Calculated properties

crystal, symmetry, system, method, remark, result
"Mo(110), with half a layer of O in threefold hollows (2×1)", -, "surface Mo atom (bonded to 2 O and 10 Mo, and to N of the adsorbate; 0.9 Å below the adsorbate-free surface's top heavy atom) beside reacted Hf(NEt2)4 (split into C12H30HfN3 (on O) and C4H10N (on Mo)), coverage 0.55 per nm²", r2SCAN on r2SCAN+rVV10 geometries, other products may be lower, "initial-state Bader charge of Mo (no core hole) 0.78 e; net Bader charge of the core-ionized molybdenum atom, core-hole charge included 0.32 e"
rutile GeO2 (P42/mnm) containing 1.5×10²¹ cm⁻³ substitutional Zr on Ge sites (4.17% site fraction), -, "periodic dopants in the neutral charge state, lattice vectors of the r2SCAN-relaxed undoped host, spin-orbit effects omitted", HSE06 on r2SCAN geometries, not checked against measurements, ε̄ − EV of the second-lowest Zr d level in the conduction band 6.46 eV; bottom of the second-lowest Zr d level in the conduction band above the valence band edge 6.33 eV; top of the second-lowest Zr d level in the conduction band above the valence band edge 6.53 eV; electron filling of the second-lowest Zr d-derived level in the conduction band 0.0 %; Zr projection of the second-lowest Zr d-like band in the CB 57 %
"Si(100)-(2×1), with one F on each dimer atom", -, "Cl atom (bonded to Ta; Cl-Ta 2.23 Å) of intact adsorbed TaCl5, coverage 0.85 per nm²", r2SCAN on r2SCAN+rVV10 geometries, "less sure, as electrons probably drifted into a level that the hole pulls down", "net Bader charge of the core-ionized chlorine atom, core-hole charge included 0.15 e; screening electrons gained by the adsorbate with the core hole (Bader count, which overstates charge transfer) 0.19"
bulk GaF3, R-3c, etch reaction GaF3(s) + 2 Htfac(g) → GaF(tfac)2(g) + 2 HF(g) (tfac = trifluoroacetylacetonate), HSE06-D3(BJ)//r2SCAN+rVV10, only r2SCAN+rVV10 has a lab check's verdict, overall reaction energy per removed atom 1.52 eV
B at the Σ13 (510)[001] symmetric tilt grain boundary in bcc W, -, "interstitial, 1.3 solute atoms per nm²", PBEsol + Landauer transport, the same calculation in r2SCAN missed its lab check on pure metals' clean boundaries; may not be converged, change in specific resistance relative to the clean grain boundary -0.052 fΩ m²; area-normalized resistance 0.703 fΩ m²; average reflection probability R 40.3 %; Landauer conductance divided by cross-sectional area 0.5740 ×10¹⁵ S/m²
a-InGaZnO (In:Ga:Zn = 1:3:6), -, "O atom (bonded to 1 In, 2 Ga and 1 Zn; 3.68 Å from the defect) at an O vacancy holding one H (charge +1; as H on metal; the missing O was bonded to 3 In and 1 Zn; nearest metals In at 2.2 Å, In at 2.5 Å, Zn at 2.5 Å, In at 2.5 Å and In at 3.0 Å)", DFT-r2SCAN, "not checked against measurements; a learned potential made the glass; without the cell's charged background, about 0.2 eV higher per unit of positive charge; with the core hole its sign may differ", initial-state ΔBE(O 1s) vs. the O mean in the defect-free film 0.64 eV; defect-induced initial-state shift in the O 1s binding energy of the same atom 0.00 eV
CH3N(CH3)CH2C(CH3)O* → CH3CCH2N(CH3)CH3* + O* on the Al-terminated Ni2Al3(10-11) surface, -, -, rev-vdW-DF2, not checked against measurements, reaction energy at infinite separation of the adsorbed species -1.40 eV
gaseous GeH2(SiH3), -, name: dihydrido(silyl)germanium, binary-encounter-Bethe (BEB) theory on G0W0 levels//ωB97X-D3(BJ), not checked against measurements, total electron-impact ionization cross section Q_ion(10 eV) 0.304 Å²; total electron-impact ionization cross section Q_ion(12 eV) 0.805 Å²; total electron-impact ionization cross section Q_ion(15 eV) 2.40 Å²; total electron-impact ionization cross section Q_ion(20 eV) 4.95 Å²; total electron-impact ionization cross section Q_ion(30 eV) 8.06 Å²; total electron-impact ionization cross section Q_ion(50 eV) 9.65 Å²
"second transition state in the aqueous cleavage of the Si-O bond of SiF-O at a corner of the cube Si8O12, whose other corners bear H (a cluster model of SiO2) by water (helped by H3PO4)", -, "3 further explicit waters, etchant at 1 mol/L, associative path; at this point: Si-O breaks and 2 H transfers", B3LYP-D4/C-PCM, -, distance between the central Si and the leaving O 1.904 angstrom; imaginary frequency magnitude 518 cm⁻¹
clean GaN(10-10) but for one In atom in the closest like top site not directly bonded to the site, -, "reaction NH3(g) + CH3* → NH2* + CH4(g) (exchange with a surface group; the molecule's H atom bonds to the surface group's C atom, and the rest of the molecule stays on the surface) at a surface Ga atom, N-H at a neighbouring site, 1.32 nm² periodic surface cell", ωB97M-V//r2SCAN+rVV10, not checked against measurements, "E_ads before reaction (negative = bound) -1.63 eV; ΔE_rxn from the separated reactants to the separated products -0.94 eV; ΔE_rxn from the separated reactants to the adsorbed products, prior to desorption -1.24 eV; product desorption energy 0.31 eV"
ZnInGaO4 (indium gallium zinc oxide), "R3m, no. 160", "titanium substitutional on gallium (Ti_Ga), modeled as ordered, q = +1 defects at 1E20/cm³, no phonon scattering by electrons or holes", PBEsol (partly with r2SCAN force constants) + T-matrix and Boltzmann transport, "the same calculation in r2SCAN missed its lab check on dopants that give free carriers; the defect's scattering is probably a little low; the real, disordered material conducts heat much less well", lattice thermal conductivity along the c axis at 300 K 16.4 W/(m·K)
"SiMe3Cl adsorbed on Pt(111), with a quarter layer of O in fcc hollows (2×2)", -, "coverage 0.94 per nm², reacted: split into SiC3H9 (on O) and Cl (on Pt), 1 Si-Cl bond opened", vdW-DF2, not checked against measurements; other products may be lower, E_ads for reactive adsorption from the gas phase (negative if exothermic) -0.90 eV
α-cristobalite SiO2(101) surface with 4.9 single silanol groups per nm², -, "band of the Si-O stretch of OH bonded to Si (mixed with the bend of OH bonded to Si; motion of the slab's own bonds; 9 modes per cell) at the reacting site before the step O-H* + Hf(OiPr)4 → O-Hf(OiPr)3* + iPrOH, cell covering 1.6 square nanometres", r2SCAN+rVV10, such values missed their lab check in r2SCAN+rVV10, lower end of the band's harmonic frequency range 889 cm⁻¹; harmonic vibrational frequency of the band's highest mode 957 cm⁻¹; harmonic wavenumber ν̃ probed by a surface-normal electric field 931 cm⁻¹; harmonic wavenumber for an electric field parallel to the surface 912 cm⁻¹
amorphous Ga-Zn oxide (Ga:Zn = 1:1), -, "Ga atom (bonded to 4 O; 3.40 Å from the defect) at an O vacancy with one H 2.8 Å away (charge -1; as H on metal; the missing O was bonded to 2 Ga and 1 Zn; the metals nearest to the vacant site are Ga at 1.5 Å, Zn at 1.9 Å, Ga at 2.1 Å, Zn at 3.3 Å and Ga at 3.4 Å)", LAK on r2SCAN geometries, such values missed their lab check; a learned potential made the glass; metals trap two of the electrons, ⁷¹Ga quadrupolar coupling constant C_Q -15.9 MHz
rutile SnO2, P42/mnm, Pt on Sn's site, DFT-HSE06, "spin-orbit coupling matters here, and is left out; less sure for a partly filled d or f shell; the host's gap may be too narrow", E(0/+) - E_VBM 0.82 eV; E_CBM - E(0/+) 2.04 eV
monoclinic ZrO2(-111) hydroxylated to 4.5 bridged OH groups/nm², -, "C atom (in C4H12HfN2; bonded to 3 H and N; one of 4 alike) of the adsorbed product of the step O-H* + O-Hf(NMe2)3* → (O)2Hf(NMe2)2* + HNMe2 (earlier: Hf(NMe2)4 binds at O-H and loses NMe2 as HNMe2), θ = 0.75 nm⁻²", PBEsol ΔSCF on r2SCAN+rVV10 geometries, "its lab check passed, but had no case like this; the product may have lower forms", "C 1s core-level binding energy (CLBE, from the surface's pre-adsorption vacuum level, aligned to one measured peak) 290.06 eV"